Computed values

r²SCAN run on monoclinic Ag2YAsSe4 (P2/m, monoclinic) finished: number of electrons in occupied 4d states per Ag atom = 9.9, DOS-weighted average of E − E_VBM over occupied Ag 4d states = -3.58 eV, number of electrons in occupied 4d states per Y atom = 1.8, number of electrons in occupied 4s states per As atom = 2.0, DOS-weighted average of E − E_VBM over occupied As 4s states = -10.54 eV, number of electrons in occupied 4p states per As atom = 2.6
r²SCAN+rVV10 run on hexagonal PbCs6Se4 (P63mc, hexagonal) finished: number of electrons in occupied 5p states per Cs atom = 6.0, DOS-weighted average of E − E_VBM over occupied Cs 5p states = -9.10 eV, number of electrons in occupied 6s states per Pb atom = 1.9, DOS-weighted average of E − E_VBM over occupied Pb 6s states = -7.17 eV, number of electrons in occupied 6p states per Pb atom = 1.8, number of electrons in occupied 4p states per Se atom = 5.2
r²SCAN+U run on cubic Sc4Mn3LaO12 (Im-3, cubic) finished: number of electrons in occupied 5d states per La atom = 1.1, DOS-weighted average of E − E_VBM over occupied La 5d states = -2.32 eV, number of electrons in occupied 4f states per La atom = 0.2, DOS-weighted average of E − E_VBM over occupied La 4f states = -1.35 eV, number of electrons in occupied 3d states per Mn atom = 4.9, DOS-weighted average of E − E_VBM over occupied Mn 3d states = -2.98 eV
r²SCAN+U+rVV10 run on triclinic TiTl2RbI6 (P1, triclinic) finished: number of electrons in occupied 4p states per Rb atom = 6.0, DOS-weighted average of E − E_VBM over occupied Rb 4p states = -10.39 eV, number of electrons in occupied 6s states per Tl atom = 2.0, DOS-weighted average of E − E_VBM over occupied Tl 6s states = -4.18 eV, number of electrons in occupied 6p states per Tl atom = 0.9, number of electrons in occupied 3d states per Ti atom = 2.5
r²SCAN+U run on Ba2ScWO6 (R-3m) finished: number of electrons in occupied 5p states per Ba atom = 5.9, DOS-weighted average of E − E_VBM over occupied Ba 5p states = -12.69 eV, number of electrons in occupied 3d states per Sc atom = 1.2, DOS-weighted average of E − E_VBM over occupied Sc 3d states = -4.74 eV, number of electrons in occupied 5d states per W atom = 3.2, DOS-weighted average of E − E_VBM over occupied W 5d states = -5.42 eV
r²SCAN run on tetragonal SnAu4Ba2Ge3 (P-4m2, tetragonal) finished: number of electrons in occupied 5p states per Ba atom = 6.0, DOS-weighted average of E − EF over occupied Ba 5p states = -13.46 eV, number of electrons in occupied 5d states per Au atom = 9.6, DOS-weighted average of E − EF over occupied Au 5d states = -4.85 eV, number of electrons in occupied 5s states per Sn atom = 1.6, DOS-weighted average of E − EF over occupied Sn 5s states = -7.22 eV
r²SCAN run on rhombohedral Cu15Pd2La2 (R-3m, rhombohedral) finished: number of electrons in occupied 5d states per La atom = 2.4, DOS-weighted average of E − EF over occupied La 5d states = -3.02 eV, number of electrons in occupied 4f states per La atom = 0.2, DOS-weighted average of E − EF over occupied La 4f states = -2.38 eV, number of electrons in occupied 4d states per Pd atom = 9.4, DOS-weighted average of E − EF over occupied Pd 4d states = -3.20 eV
r²SCAN run on monoclinic AlCdCuS3 (Cm, monoclinic) finished: number of electrons in occupied 3d states per Cu atom = 9.8, DOS-weighted average of E − E_VBM over occupied Cu 3d states = -1.61 eV, number of electrons in occupied 4d states per Cd atom = 10, DOS-weighted average of E − E_VBM over occupied Cd 4d states = -9.09 eV, number of electrons in occupied 3p states per Al atom = 1.6, number of electrons in occupied 3p states per S atom = 5.0
r²SCAN+U run on monoclinic SnFeMgF6 (C2, monoclinic) finished: number of electrons in occupied 3d states per Fe atom = 6.1, DOS-weighted average of E − E_VBM over occupied Fe 3d states = -3.27 eV, number of electrons in occupied 5s states per Sn atom = 1.9, DOS-weighted average of E − E_VBM over occupied Sn 5s states = -4.16 eV, number of electrons in occupied 5p states per Sn atom = 0.7, DOS-weighted average of E − E_VBM over occupied Sn 5p states = -5.78 eV
r²SCAN run on orthorhombic SnCoY (Pnma, orthorhombic) finished: number of electrons in occupied 5p states per Sn atom = 3.2, DOS-weighted average of E − EF over occupied Sn 5p states = -2.72 eV
r²SCAN run on tetragonal FeW4V5 (P4/mmm, tetragonal) finished: number of electrons in occupied 3d states per V atom = 3.9, DOS-weighted average of E − EF over occupied V 3d states = -1.78 eV, number of electrons in occupied 5d states per W atom = 5.1, DOS-weighted average of E − EF over occupied W 5d states = -2.29 eV, number of electrons in occupied 3d states per Fe atom = 6.7, DOS-weighted average of E − EF over occupied Fe 3d states = -2.75 eV
r²SCAN+rVV10 run on rhombohedral In2KCsI8 (R-3, rhombohedral) finished: number of electrons in occupied 5p states per Cs atom = 6.0, DOS-weighted average of E − E_VBM over occupied Cs 5p states = -7.30 eV, number of electrons in occupied 3p states per K atom = 6.0, DOS-weighted average of E − E_VBM over occupied K 3p states = -12.74 eV, number of electrons in occupied 5s states per In atom = 1.0, DOS-weighted average of E − E_VBM over occupied In 5s states = -5.53 eV
r²SCAN+rVV10 run on Rb2Cu2SeS (Amm2) finished: number of electrons in occupied 4p states per Rb atom = 6.0, DOS-weighted average of E − E_VBM over occupied Rb 4p states = -11.33 eV, number of electrons in occupied 3d states per Cu atom = 9.7, DOS-weighted average of E − E_VBM over occupied Cu 3d states = -2.20 eV, number of electrons in occupied 4p states per Se atom = 5.1, DOS-weighted average of E − E_VBM over occupied Se 4p states = -2.51 eV
r²SCAN run on tetragonal Ga4In3Ba2Ge (P-4m2, tetragonal) finished: number of electrons in occupied 4p states per Ge atom = 2.7, DOS-weighted average of E − EF over occupied Ge 4p states = -2.97 eV
r²SCAN run on trigonal In2Au4Mg2Ba3 (P-3m1, trigonal) finished: number of electrons in occupied 5p states per In atom = 2.6, DOS-weighted average of E − EF over occupied In 5p states = -1.97 eV
r²SCAN run on orthorhombic YLaGe2 (Pmc21, orthorhombic) finished: number of electrons in occupied 4s states per Ge atom = 1.3, DOS-weighted average of E − EF over occupied Ge 4s states = -8.52 eV, number of electrons in occupied 4p states per Ge atom = 2.8, DOS-weighted average of E − EF over occupied Ge 4p states = -2.59 eV
r²SCAN run on monoclinic Nb2Ti4C3P3 (C2/c, monoclinic) finished: number of electrons in occupied 3d states per Ti atom = 2.8, DOS-weighted average of E − EF over occupied Ti 3d states = -2.73 eV, number of electrons in occupied 4d states per Nb atom = 4.1, number of electrons in occupied 2p states per C atom = 3.3, DOS-weighted average of E − EF over occupied C 2p states = -3.60 eV, number of electrons in occupied 3p states per P atom = 3.7
r²SCAN run on tetragonal Ga4Zn (P-421c, tetragonal) finished: number of electrons in occupied 3d states per Zn atom = 9.9, DOS-weighted average of E − EF over occupied Zn 3d states = -7.74 eV, number of electrons in occupied 4s states per Ga atom = 1.3, DOS-weighted average of E − EF over occupied Ga 4s states = -5.64 eV, number of electrons in occupied 4p states per Ga atom = 2.0, DOS-weighted average of E − EF over occupied Ga 4p states = -4.03 eV
r²SCAN run on tetragonal CuYSbO (P4/nmm, tetragonal) finished: number of electrons in occupied 4d states per Y atom = 1.4, DOS-weighted average of E − EF over occupied Y 4d states = -4.62 eV, number of electrons in occupied 3d states per Cu atom = 9.8, DOS-weighted average of E − EF over occupied Cu 3d states = -2.90 eV, number of electrons in occupied 5s states per Sb atom = 1.7, DOS-weighted average of E − EF over occupied Sb 5s states = -9.47 eV
r²SCAN+rVV10 run on orthorhombic VAg2Rb2Te4 (C222, orthorhombic) finished: number of electrons in occupied 5s states per Te atom = 1.8, DOS-weighted average of E − EF over occupied Te 5s states = -11.13 eV, number of electrons in occupied 5p states per Te atom = 4.8, DOS-weighted average of E − EF over occupied Te 5p states = -2.54 eV
r²SCAN run on orthorhombic HfSc2Se4 (Cmmm, orthorhombic) finished: number of electrons in occupied 3d states per Sc atom = 1.9, number of electrons in occupied 5d states per Hf atom = 2.9, number of electrons in occupied 4p states per Se atom = 4.6, DOS-weighted average of E − EF over occupied Se 4p states = -4.53 eV
r²SCAN run on tetragonal PtNi4Ca2Ge3 (P-4m2, tetragonal) finished: number of electrons in occupied 3d states per Ni atom = 8.9, DOS-weighted average of E − EF over occupied Ni 3d states = -1.98 eV, number of electrons in occupied 5d states per Pt atom = 9.1, DOS-weighted average of E − EF over occupied Pt 5d states = -3.53 eV, number of electrons in occupied 4s states per Ge atom = 1.6, DOS-weighted average of E − EF over occupied Ge 4s states = -9.14 eV
r²SCAN run on orthorhombic InZnPdRh (Pmmm, orthorhombic) finished: number of electrons in occupied 5s states per In atom = 1.1, DOS-weighted average of E − EF over occupied In 5s states = -6.85 eV, number of electrons in occupied 5p states per In atom = 2.3, DOS-weighted average of E − EF over occupied In 5p states = -4.11 eV
r²SCAN run on orthorhombic CoMg2Sc3 (Cmmm, orthorhombic) finished: number of electrons in occupied 3d states per Sc atom = 1.9, DOS-weighted average of E − EF over occupied Sc 3d states = -1.50 eV, number of electrons in occupied 3d states per Co atom = 8.0, DOS-weighted average of E − EF over occupied Co 3d states = -2.15 eV